First-principles data

According to r2SCAN, Sc6Te2S (C2/m, no. 12) has a colour CIELAB (L*) of 74, a colour CIELAB (a*) of -1, a colour CIELAB (b*) of 8 and a colour CIELAB (C*) of 8.